Relaxed structures from a DFT study of an O vacancy near the interface of Al2SiO5 on GaN(0001)

They can include metastable forms and reference structures, such as a clean host or a free molecule. Learned potentials proposed many of the starting structures, and made any amorphous part.

A periodic cell (Al30Ga75H4N75O75Si15, charge +2), relaxed in r2SCAN:
274
Lattice="11.4785 0 0 -0.4415 11.47 0 0.5053 -0.5656 23.5528" pbc="T T T"
N 3.628 0.872 0.004
N 0.515 1.594 0.049
N 10.306 7.796 0.04
N 1.031 10.079 0.032
N 2.743 3.897 0.094
N 8.125 5.49 0.058
N 9.409 10.811 0.059
Ga 8.52 0.67 0.525
Ga 5.424 1.437 0.47
Ga 4.554 4.468 0.546
Ga 7.642 3.685 0.567
Ga 1.459 5.258 0.639
Ga 9.908 5.965 0.623
Ga 6.712 6.747 0.592
Ga 3.674 7.451 0.553
Ga 5.894 9.75 0.593
Ga 2.841 10.507 0.617
Ga 2.274 2.129 0.699
Ga 10.779 2.949 0.702
Ga 0.61 8.281 0.654
Ga 8.942 9.019 0.694
Ga -0.303 11.321 0.722
N 5.428 1.422 2.442
N 8.499 0.659 2.484
N 7.626 3.709 2.512
N 4.548 4.463 2.517
N 3.644 7.527 2.526
N 5.877 9.851 2.529
N 2.321 2.159 2.615
N 10.735 2.953 2.624
N 1.458 5.269 2.576
N 9.854 6.012 2.57
N 6.744 6.779 2.554
N 0.585 8.306 2.582
N 8.962 9.07 2.611
N 2.784 10.59 2.557
N -0.323 11.347 2.635
Ga 6.741 0.166 3.172
Ga 3.676 0.901 3.201
Ga 8.944 2.442 3.188
Ga 5.86 3.201 3.165
Ga 2.784 3.969 3.191
Ga 11.173 4.749 3.236
Ga 8.069 5.505 3.182
Ga 4.975 6.255 3.171
Ga 1.906 7.04 3.238
Ga 10.293 7.797 3.232
Ga 7.183 8.559 3.211
Ga 4.104 9.312 3.186
Ga 1.025 10.089 3.248
Ga 9.375 10.862 3.233
Ga 0.562 1.664 3.277
N 6.736 0.188 5.128
N 8.942 2.462 5.138
N 5.85 3.227 5.117
N 2.759 3.989 5.147
N 8.064 5.525 5.136
N 4.96 6.289 5.124
N 4.086 9.357 5.142
N 3.652 0.932 5.154
N 0.556 1.69 5.214
N 11.16 4.763 5.175
N 1.882 7.067 5.178
N 10.28 7.836 5.176
N 7.173 8.598 5.158
N 1.003 10.126 5.192
N 9.379 10.89 5.176
Ga 8.497 0.691 5.809
Ga 5.407 1.456 5.791
Ga 2.33 2.21 5.82
Ga 10.704 2.978 5.804
Ga 7.614 3.738 5.769
Ga 4.526 4.509 5.771
Ga 1.451 5.277 5.802
Ga 9.832 6.047 5.784
Ga 6.723 6.803 5.764
Ga 3.657 7.576 5.795
Ga 0.566 8.349 5.834
Ga 8.94 9.105 5.812
Ga 5.842 9.877 5.793
Ga 2.768 10.628 5.833
Ga 11.584 -0.089 5.856
N 5.381 1.487 7.738
N 7.606 3.756 7.722
N 4.506 4.534 7.721
N 9.834 6.078 7.728
N 6.71 6.83 7.709
N 3.645 7.608 7.739
N 5.823 9.913 7.748
N 11.562 -0.066 7.826
N 8.5 0.714 7.764
N 2.308 2.228 7.787
N 10.701 3 7.757
N 1.441 5.311 7.75
N 0.566 8.397 7.786
N 8.936 9.13 7.769
N 2.742 10.657 7.801
Ga 8.051 5.562 8.3
Ga 6.718 0.238 8.373
Ga 3.641 0.962 8.442
Ga 0.533 1.726 8.42
Ga 8.936 2.502 8.393
Ga 5.826 3.271 8.367
Ga 2.752 4.029 8.388
Ga 11.15 4.792 8.353
Ga 4.944 6.315 8.369
Ga 1.888 7.107 8.386
Ga 10.281 7.864 8.386
Ga 7.15 8.621 8.351
Ga 4.065 9.377 8.433
Ga 0.988 10.174 8.496
Ga 9.346 10.903 8.468
N 8.059 5.595 10.225
N 6.706 0.301 10.307
N 5.807 3.305 10.313
N 11.151 4.809 10.306
N 4.926 6.32 10.316
N 1.888 7.14 10.326
N 10.314 7.879 10.341
N 7.122 8.64 10.286
N 3.626 0.985 10.424
N 0.509 1.744 10.399
N 8.94 2.544 10.367
N 2.723 4.052 10.356
N 4.05 9.389 10.397
N 0.966 10.234 10.528
N 9.294 10.918 10.476
Ga 9.809 6.098 10.838
Ga 6.702 6.842 10.837
Ga 7.579 3.847 10.866
Ga 1.427 5.371 10.9
Ga 5.835 9.952 10.894
Ga 8.421 0.791 11.028
Ga 5.386 1.53 11.004
Ga 2.283 2.271 10.958
Ga 10.697 3.059 10.971
Ga 4.495 4.569 10.989
Ga 0.589 8.395 10.997
Ga 8.883 9.063 11.027
Ga 11.478 0.003 11.1
Ga 3.654 7.596 11.068
Ga 2.796 10.673 11.151
H 8.857 8.598 12.479
O 6.81 6.522 12.624
O 5.841 10.438 12.62
O 7.498 3.915 12.716
O 9.736 5.739 12.689
O 4.162 4.278 12.829
O 1.11 5.668 12.766
O 8.306 1.206 12.939
O 5.401 1.893 12.884
O 2.217 2.191 12.858
O 11.103 3.244 12.893
O 3.579 7.23 12.855
O 1.071 8.409 12.873
O 11.082 0.482 12.992
O 3.11 10.694 12.982
Al 11.134 4.936 13.384
Al 7.042 2.387 13.51
Al 8.122 5.531 13.474
Al 0.589 1.904 13.606
Al 3.85 2.405 13.722
Al 2.08 6.893 13.663
Al 9.477 0.248 13.926
O 8.066 10.192 13.954
Si 6.395 10.185 14.069
Al 6.326 7.192 14.203
Si 4.266 4.955 14.315
Si 0.459 9.009 14.274
O 10.38 9.124 14.264
Si 2.778 11.003 14.495
O 8.098 7.142 14.565
O 5.912 8.771 14.656
O 1.2 10.446 14.69
O 2.848 5.678 14.844
O 5.542 5.77 14.772
Al 8.773 8.742 14.783
O 3.374 1.1 14.877
O 8.599 4.577 14.876
O 4.112 3.528 15.138
O 6.494 -0.191 15.182
O 6.912 2.59 15.204
O 11.195 5.163 15.176
O 0.928 7.669 15.155
O 0.617 1.81 15.351
O 9.793 0.623 15.588
O 3.544 10.283 15.833
Si 9.739 4.709 15.91
Al 0.499 0.296 16.267
Al 11.498 6.647 16.392
O 8.572 9.247 16.399
Al 2.745 4.988 16.54
O 10.051 3.258 16.597
Al 5.143 10.984 16.606
Si 6.361 2.374 16.654
O 11.235 10.095 16.689
O 5.115 1.315 16.819
O 2.038 3.369 16.758
O 9.76 6.086 16.844
Al 9.385 1.516 17.036
Al 3.276 1.959 16.955
O 2.203 0.447 17.143
Al 0.364 2.906 17.149
O 1.495 6.058 17.21
O 4.185 5.646 17.254
Al 2.677 10.459 17.431
O 7.593 1.624 17.517
O 5.93 3.707 17.495
O 11.196 1.209 17.728
O 6.897 6.202 17.697
O 6.472 10.03 17.83
Si 5.609 5.304 17.902
Si 8.118 9.605 17.855
O 11.331 7.736 17.963
Si 0.121 9.352 18.029
O 1.82 9.071 18.071
Al 8.535 6.529 18.228
O 4.177 10.682 18.267
O 9.205 -0.389 18.403
Al 1.586 7.267 18.469
O 3.577 2.495 18.604
O 11.492 3.85 18.639
O 8.41 8.257 18.73
O 9.348 2.346 19.042
O 9.094 5.099 19.144
Al 10.692 0.175 19.206
O 11.194 10.204 19.292
Al 5.535 10.427 19.279
Al 7.745 1.651 19.407
Al 4.815 3.286 19.405
Si 10.056 3.85 19.357
O 5.23 5.056 19.511
O 6.328 2.532 19.819
O 2.085 6.904 19.995
O 7.102 0.099 20.115
O 10.77 0.843 20.913
O 10.395 3.611 21.006
O 5.406 9.837 20.965
O 9.412 7.215 21.248
O 6.326 7.41 21.177
O 1.872 -0.443 21.29
O 8.015 2.076 21.278
O 4.677 3.096 21.262
O 2.32 4.704 21.301
Al 5.673 5.745 21.321
O 8.069 9.72 21.293
O 1.494 2.511 21.355
O 6.935 4.522 21.442
O 0.294 5.965 21.436
O 4.077 6.612 21.405
O 0.275 8.579 21.428
O 2.966 8.918 21.363
Si 6.524 2.971 21.507
Si 2.441 6.328 21.464
Si 6.806 10.647 21.527
Al 0.539 4.184 21.62
Al 7.922 7.997 21.626
Al 0.936 0.911 21.731
Al 9.69 2.089 21.674
Al 4.63 8.333 21.653
Al 3.056 3.22 21.826
Si 10.887 7.254 21.838
Si 1.565 9.517 21.816
H 4.027 0.263 22.541
H 8.561 4.944 22.589
H 9.923 10.182 22.592
N 7.216 -0.418 23.235
N 6.389 2.622 23.312
N 2.353 6.483 23.345
N 5.498 5.648 23.449
N 9.557 1.888 23.511
N 11.723 4.119 23.519
N 7.748 7.957 23.533
N 4.668 8.681 23.52

A periodic cell (Al30Ga75H4N75O75Si15, charge +2), relaxed in r2SCAN:
274
Lattice="11.4785 0 0 -0.4415 11.47 0 0.5053 -0.5656 23.5528" pbc="T T T"
N 3.544 0.953 0.026
N 4.045 9.376 0.006
N 0.945 10.159 0.043
N 9.334 10.877 0.028
N 0.437 1.69 0.089
N 2.704 3.975 0.087
N 8.073 5.555 0.051
N 10.284 7.84 0.084
Ga 8.417 0.725 0.474
Ga 5.353 1.513 0.463
Ga 5.851 9.833 0.5
Ga 7.549 3.752 0.551
Ga 4.511 4.531 0.58
Ga 9.863 6.003 0.63
Ga 6.711 6.864 0.56
Ga 3.618 7.56 0.593
Ga 8.838 9.063 0.596
Ga 2.214 2.221 0.71
Ga 10.656 3.016 0.685
Ga 1.422 5.298 0.66
Ga 0.565 8.349 0.686
Ga 2.738 10.63 0.666
Ga -0.397 11.399 0.725
N 8.439 0.69 2.447
N 5.374 1.451 2.445
N 7.577 3.747 2.506
N 4.501 4.511 2.536
N 6.708 6.82 2.526
N 3.604 7.571 2.545
N 8.904 9.097 2.542
N 5.829 9.882 2.472
N 2.273 2.203 2.624
N 10.667 2.985 2.611
N 1.417 5.3 2.594
N 9.81 6.037 2.57
N 0.548 8.342 2.599
N 2.726 10.635 2.586
N -0.377 11.382 2.631
Ga 6.689 0.186 3.142
Ga 3.632 0.944 3.209
Ga 8.883 2.465 3.165
Ga 5.817 3.229 3.152
Ga 2.745 4.005 3.202
Ga 11.127 4.771 3.227
Ga 8.023 5.534 3.165
Ga 4.946 6.295 3.166
Ga 1.867 7.068 3.243
Ga 10.236 7.831 3.196
Ga 7.135 8.598 3.171
Ga 4.071 9.355 3.174
Ga 9.31 10.883 3.186
Ga 0.506 1.702 3.256
Ga 0.971 10.124 3.252
N 6.701 0.176 5.104
N 8.907 2.454 5.116
N 5.818 3.222 5.108
N 8.03 5.523 5.121
N 4.936 6.284 5.119
N 10.248 7.832 5.146
N 7.139 8.592 5.12
N 4.063 9.349 5.133
N 9.343 10.884 5.134
N 3.627 0.93 5.159
N 0.528 1.689 5.194
N 2.739 3.985 5.153
N 11.133 4.755 5.165
N 1.859 7.059 5.175
N 0.976 10.119 5.184
Ga 7.583 3.73 5.742
Ga 6.696 6.803 5.747
Ga 11.55 -0.099 5.809
Ga 8.463 0.68 5.772
Ga 5.389 1.449 5.779
Ga 2.303 2.204 5.805
Ga 10.669 2.965 5.776
Ga 4.505 4.503 5.77
Ga 1.427 5.266 5.786
Ga 9.801 6.039 5.753
Ga 3.634 7.564 5.786
Ga 0.539 8.335 5.805
Ga 8.903 9.098 5.766
Ga 5.822 9.864 5.775
Ga 2.746 10.615 5.814
N 8.48 0.673 7.724
N 5.39 1.449 7.733
N 10.685 2.948 7.73
N 7.592 3.715 7.694
N 4.5 4.492 7.729
N 1.437 5.259 7.73
N 9.819 6.032 7.702
N 6.691 6.796 7.694
N 3.633 7.548 7.734
N 8.913 9.092 7.715
N 5.825 9.858 7.73
N 11.557 -0.118 7.769
N 2.307 2.186 7.774
N 0.563 8.34 7.755
N 2.746 10.602 7.783
Ga 11.15 4.739 8.305
Ga 8.025 5.516 8.26
Ga 10.261 7.836 8.314
Ga 6.715 0.173 8.356
Ga 3.648 0.91 8.398
Ga 0.528 1.665 8.363
Ga 8.914 2.454 8.355
Ga 5.83 3.236 8.365
Ga 2.744 3.985 8.384
Ga 4.939 6.27 8.38
Ga 1.876 7.043 8.376
Ga 7.152 8.57 8.352
Ga 4.077 9.31 8.406
Ga 0.979 10.116 8.441
Ga 9.338 10.861 8.396
N 8.042 5.524 10.182
N 10.293 7.835 10.249
N 6.72 0.187 10.299
N 0.529 1.638 10.332
N 8.927 2.462 10.332
N 5.841 3.255 10.33
N 11.162 4.721 10.258
N 4.936 6.24 10.342
N 1.875 7.027 10.325
N 7.155 8.549 10.297
N 3.669 0.894 10.381
N 2.724 3.971 10.367
N 4.088 9.268 10.36
N 9.311 10.855 10.365
N 0.973 10.133 10.465
Ga 9.815 6.046 10.672
Ga 5.438 1.455 10.937
Ga 2.301 2.159 10.884
Ga 10.707 2.946 10.867
Ga 7.623 3.798 10.884
Ga 1.408 5.268 10.944
Ga 6.716 6.761 10.868
Ga 0.558 8.296 10.932
Ga 5.854 9.847 10.927
Ga 11.481 -0.106 11.026
Ga 8.454 0.681 10.976
Ga 4.493 4.488 11.005
Ga 8.914 9.026 10.995
Ga 2.809 10.556 11.03
Ga 3.635 7.496 11.075
O 9.787 5.791 12.488
H 9.096 8.875 12.506
O 6.868 6.388 12.664
O 6.107 10.19 12.667
O 5.558 1.827 12.819
O 2.293 1.911 12.766
O 11.132 3.056 12.756
O 7.747 3.848 12.783
O 3.525 6.996 12.844
O 0.876 8.13 12.789
O 3.227 10.285 12.809
O 11.081 0.287 12.91
O 8.383 0.996 12.882
O 4.138 4.094 12.861
O 1.068 5.416 12.901
Al 10.961 4.731 13.266
Al 7.218 2.254 13.43
Al 0.618 1.701 13.47
Al 8.326 5.522 13.458
Al 3.924 2.178 13.571
Al 2.068 6.68 13.705
Al 9.53 0.07 13.941
Si 0.493 8.841 14.198
Si 6.473 9.974 14.188
Al 6.324 6.963 14.27
O 8.158 9.986 14.282
O 1.173 10.318 14.331
Si 2.775 10.689 14.265
Si 4.187 4.732 14.371
O 3.818 0.71 14.62
O 9.746 4.711 14.603
O 10.477 8.769 14.647
O 8.106 6.926 14.655
O 5.946 8.557 14.73
O 5.47 5.544 14.817
O 2.859 5.48 15.033
O 0.88 1.702 15.147
O 7.32 2.497 15.11
O 3.938 3.218 15.073
O 1.333 7.687 15.099
Al 8.834 8.497 15.127
O 6.463 -0.314 15.176
O 9.843 0.687 15.514
O 3.348 10.117 15.729
Al 5.082 0.019 16.097
Si 10.107 4.902 16.168
O 0.207 5.356 16.255
Al 0.972 0.706 16.503
Si 6.724 2.528 16.567
Al 0.805 6.953 16.645
O 5.263 1.733 16.712
Al 3.541 2.499 16.764
O 10.144 3.35 16.799
Al 2.734 4.97 16.827
O 8.751 8.919 16.784
Al 9.496 1.56 16.921
O 9.3 6.023 16.899
O 0.72 10.464 16.893
O 1.864 3.421 17.038
O 2.687 0.925 17.14
O 6.69 3.98 17.196
Al 2.627 10.602 17.339
O 7.772 1.611 17.506
O 2.358 6.56 17.471
O 4.075 4.069 17.599
Al 0.268 3.205 17.665
O 11.399 7.989 17.685
O 11.295 1.357 17.844
O 4.305 10.894 17.887
O 6.828 6.722 18.044
Si 0.44 9.417 18.136
Si 8.277 9.509 18.179
Al 8.558 6.612 18.339
O 6.693 9.569 18.284
O 2.103 9.234 18.395
O 9.301 -0.415 18.461
Al 5.597 4.224 18.526
Al 2.861 7.663 18.806
O 4.574 8.113 18.965
O 11.382 4.069 19.115
Al 5.401 10.278 19.098
Si 5.799 7.046 19.19
O 8.693 8.243 19.22
Al 10.704 0.189 19.291
O 11.224 10.237 19.281
Al 7.53 1.784 19.364
O 9.218 2.497 19.362
O 8.913 5.236 19.389
O 6.202 2.916 19.568
O 5.138 5.586 19.592
Si 9.849 4.006 19.666
O 6.841 0.191 19.98
O 2.061 7.016 20.134
O 6.516 7.313 20.712
O 10.658 0.935 20.942
O 5.364 9.835 20.94
Al 8.106 8.155 21.096
O 8.023 9.92 21.18
O 1.621 -0.316 21.316
O 7.683 2.049 21.276
O 1.445 2.604 21.326
O 10.206 3.745 21.284
O 2.469 4.749 21.32
O 2.797 9.243 21.259
O 4.624 2.541 21.377
O 9.443 7.106 21.37
Si 6.689 10.775 21.408
Si 6.23 2.957 21.48
O 6.635 4.515 21.483
O 0.402 6.004 21.533
O 4.077 6.891 21.541
O 0.169 8.642 21.457
Al 9.43 2.135 21.593
Al 0.507 4.209 21.638
Al 5.595 5.882 21.573
Si 2.405 6.36 21.556
Al 4.311 8.658 21.742
Al 0.782 1.063 21.8
Al 3.099 3.196 21.799
Si 1.383 9.663 21.837
Si 10.914 7.259 21.902
H 3.97 0.381 22.561
H 8.571 5.021 22.584
H 9.866 10.277 22.56
N 7.119 -0.344 23.161
N 7.656 8.037 23.347
N 6.308 2.709 23.385
N 2.324 6.543 23.399
N 9.437 1.939 23.455
N 11.696 4.171 23.544
N 5.45 5.765 23.505

A periodic cell (Al30Ga75H4N75O75Si15, charge +1, net moment 1 μB), relaxed in r2SCAN:
274
Lattice="11.4785 0 0 -0.4415 11.47 0 0.5053 -0.5656 23.5528" pbc="T T T"
N 3.503 0.931 0.034
N 4.912 6.313 0.018
N 10.229 7.825 0.025
N 3.992 9.335 0.031
N 0.914 10.154 0.012
N 9.296 10.858 0.023
N 0.391 1.676 0.064
N 2.645 3.966 0.057
N 8.004 5.537 0.052
Ga 8.377 0.7 0.495
Ga 5.312 1.482 0.484
Ga 7.491 3.721 0.547
Ga 5.808 9.802 0.513
Ga 4.448 4.498 0.594
Ga 1.358 5.283 0.625
Ga 9.817 5.984 0.603
Ga 6.68 6.848 0.61
Ga 3.555 7.534 0.631
Ga 0.519 8.337 0.65
Ga 8.793 9.048 0.574
Ga 2.17 2.208 0.7
Ga 10.603 3.01 0.654
Ga 2.696 10.615 0.677
Ga 11.046 11.385 0.715
N 8.417 0.68 2.461
N 5.35 1.439 2.458
N 7.546 3.739 2.501
N 4.469 4.5 2.543
N 9.783 6.033 2.546
N 8.875 9.087 2.523
N 5.806 9.865 2.477
N 2.243 2.199 2.614
N 10.637 2.982 2.586
N 1.384 5.297 2.567
N 6.686 6.816 2.552
N 3.572 7.56 2.566
N 0.518 8.337 2.569
N 2.7 10.627 2.593
N 11.078 11.375 2.621
Ga 6.668 0.175 3.154
Ga 3.602 0.942 3.216
Ga 8.86 2.46 3.168
Ga 5.792 3.221 3.165
Ga 2.708 4.002 3.204
Ga 11.1 4.766 3.215
Ga 8.007 5.522 3.172
Ga 4.918 6.285 3.183
Ga 1.828 7.061 3.244
Ga 10.211 7.824 3.188
Ga 7.118 8.595 3.194
Ga 4.046 9.349 3.188
Ga 9.291 10.874 3.191
Ga 0.476 1.7 3.251
Ga 0.943 10.116 3.253
N 6.699 0.176 5.115
N 8.902 2.459 5.12
N 5.815 3.228 5.119
N 8.03 5.524 5.124
N 4.932 6.291 5.132
N 10.245 7.836 5.14
N 7.14 8.596 5.138
N 4.058 9.355 5.143
N 9.342 10.885 5.141
N 3.616 0.938 5.164
N 0.517 1.696 5.191
N 2.727 3.993 5.153
N 11.125 4.76 5.154
N 1.849 7.066 5.177
N 0.968 10.124 5.188
Ga 11.549 -0.089 5.824
Ga 8.465 0.685 5.783
Ga 5.384 1.452 5.782
Ga 2.291 2.213 5.814
Ga 10.665 2.976 5.784
Ga 7.585 3.736 5.759
Ga 4.497 4.508 5.775
Ga 1.415 5.275 5.792
Ga 9.801 6.045 5.762
Ga 6.7 6.803 5.76
Ga 3.627 7.572 5.797
Ga 0.532 8.344 5.82
Ga 8.909 9.102 5.783
Ga 5.818 9.868 5.792
Ga 2.74 10.622 5.823
N 8.502 0.69 7.741
N 5.403 1.462 7.735
N 10.697 2.975 7.737
N 7.613 3.735 7.714
N 4.511 4.512 7.73
N 1.441 5.283 7.734
N 9.838 6.051 7.709
N 6.718 6.804 7.707
N 3.649 7.571 7.747
N 8.938 9.106 7.733
N 5.838 9.869 7.749
N 11.575 -0.092 7.791
N 2.311 2.209 7.784
N 0.578 8.364 7.774
N 2.76 10.621 7.791
Ga 11.16 4.761 8.335
Ga 8.06 5.535 8.294
Ga 10.282 7.843 8.345
Ga 6.734 0.191 8.359
Ga 3.658 0.932 8.402
Ga 0.53 1.699 8.391
Ga 8.941 2.473 8.381
Ga 5.843 3.252 8.356
Ga 2.752 4.013 8.384
Ga 4.962 6.29 8.379
Ga 1.892 7.06 8.39
Ga 7.175 8.582 8.357
Ga 4.085 9.335 8.431
Ga 9.361 10.875 8.42
Ga 1.002 10.144 8.466
N 8.103 5.547 10.225
N 6.756 0.212 10.302
N 5.862 3.276 10.315
N 11.192 4.754 10.282
N 4.986 6.272 10.339
N 1.916 7.053 10.338
N 10.336 7.846 10.282
N 7.196 8.567 10.298
N 3.692 0.935 10.381
N 0.536 1.697 10.366
N 8.971 2.488 10.363
N 2.752 4.019 10.361
N 4.112 9.309 10.403
N 9.356 10.872 10.401
N 1.026 10.181 10.501
Ga 9.874 6.064 10.781
Ga 5.467 1.478 10.922
Ga 2.323 2.211 10.864
Ga 7.639 3.809 10.874
Ga 6.763 6.785 10.881
Ga 0.607 8.336 10.939
Ga 5.896 9.868 10.916
Ga 8.493 0.702 10.985
Ga 10.734 3.017 10.973
Ga 4.525 4.522 10.976
Ga 1.429 5.299 10.98
Ga 8.952 9.039 11.014
Ga 11.53 -0.059 11.05
Ga 3.678 7.518 11.074
Ga 2.861 10.618 11.102
H 9.131 8.82 12.519
O 9.885 5.806 12.615
O 6.276 10.171 12.64
O 2.331 2.051 12.744
O 6.954 6.438 12.682
O 5.599 1.812 12.814
O 7.696 3.852 12.761
O 4.231 4.165 12.842
O 0.998 8.218 12.772
O 11.176 0.36 12.943
O 8.451 1.02 12.896
O 11.183 3.177 12.871
O 1.148 5.473 12.909
O 3.645 7.044 12.856
O 3.443 10.613 12.883
Al 7.257 2.253 13.434
Al 0.691 1.806 13.502
Al 3.982 2.269 13.495
Al 8.352 5.48 13.46
Al 11.063 4.846 13.557
Al 2.206 6.668 13.705
Al 9.631 0.128 13.937
Si 0.682 8.896 14.202
Si 6.62 9.992 14.161
Al 6.458 7.024 14.289
O 8.308 10.017 14.255
Si 4.349 4.77 14.369
O 1.4 10.34 14.39
Si 2.956 10.881 14.37
O 9.451 4.528 14.632
O 3.607 0.991 14.728
O 8.234 6.965 14.667
O 10.666 8.822 14.688
O 5.594 5.622 14.835
O 6.06 8.607 14.757
O 4.279 3.236 15.017
O 2.963 5.396 15.035
O 7.437 2.422 15.127
O 1.545 7.726 15.063
Al 8.999 8.529 15.076
O 6.59 -0.327 15.168
O 0.924 1.791 15.183
O 9.944 0.703 15.535
O 11.467 5.533 15.551
O 3.592 10.294 15.818
Si 10.002 4.913 16.092
Al 3.812 2.081 16.381
Al 0.957 0.797 16.544
Al 0.838 6.865 16.452
Si 6.767 2.388 16.551
Al 5.24 10.961 16.617
O 5.451 1.388 16.735
O 8.748 8.955 16.732
Al 2.744 4.792 16.834
Al 9.529 1.655 16.861
O 10.108 3.439 16.901
O 0.721 10.528 16.867
O 9.415 6.038 17.01
O 1.404 3.788 17.1
O 2.647 0.976 17.205
O 6.544 3.83 17.169
O 2.342 6.447 17.402
Al 2.639 10.682 17.353
O 7.858 1.579 17.533
O 3.909 3.613 17.487
O 11.44 7.935 17.488
O 6.505 9.93 17.822
O 11.212 1.373 17.922
O 6.755 6.752 17.905
Al 11.585 3.221 17.955
Si 0.439 9.363 17.998
Si 8.133 9.587 18.042
O 4.211 10.807 18.165
Al 8.45 6.648 18.305
O 2.098 9.176 18.267
O 9.2 -0.444 18.525
Al 5.374 3.942 18.455
Al 2.85 7.606 18.703
O 4.618 8.095 18.933
Si 5.728 6.851 19.097
O 8.347 8.336 19.144
O 4.915 5.468 19.234
Al 5.343 10.017 19.197
O 11.157 10.102 19.168
Al 10.661 0.068 19.301
Al 7.456 1.665 19.387
O 11.218 4.108 19.401
O 8.715 5.294 19.421
O 9.065 2.554 19.492
O 6.067 2.727 19.547
Si 9.617 4.074 19.81
O 6.81 0.022 19.997
O 2.083 7.049 20.098
O 6.492 7.076 20.621
O 10.573 0.908 20.912
O 5.468 9.601 20.986
Al 7.999 8.103 21.114
O 1.521 -0.329 21.25
O 2.435 4.719 21.238
O 9.446 7.173 21.225
O 2.817 9.319 21.238
O 8.048 9.872 21.247
O 7.543 1.935 21.298
O 1.333 2.594 21.286
O 4.489 2.386 21.386
O 9.965 3.799 21.418
O 6.381 4.418 21.378
O 0.192 8.627 21.419
Si 6.079 2.837 21.471
Al 0.37 4.195 21.524
O 0.38 6.009 21.476
Si 2.354 6.317 21.504
O 4.067 6.833 21.498
Si 6.696 10.698 21.454
Al 9.311 2.101 21.573
Al 5.573 5.874 21.712
Al 0.697 1.048 21.781
Al 3.001 3.16 21.771
Si 10.891 7.272 21.846
Al 4.248 8.596 21.784
Si 1.371 9.675 21.806
H 3.948 0.379 22.567
H 8.518 4.999 22.586
H 9.81 10.268 22.554
N 7.07 -0.392 23.183
N 7.6 7.989 23.302
N 9.373 1.905 23.44
N 6.232 2.682 23.378
N 2.286 6.528 23.353
N 11.64 4.163 23.481
